Calculated properties

trigonal Ta4Ti2C3 (P3m1, No. 156) | LDA | D(E) averaged from about 0.2 eV below to about 0.2 eV above EF: 0.744 states/eV per atom
Cu2CdSnS2Te2 (Fmm2), at 0.5 GPa | r2SCAN (remark: doubtful: the gap is so narrow that the bands may be crossed or inverted) | calculated direct band gap: 0.048 eV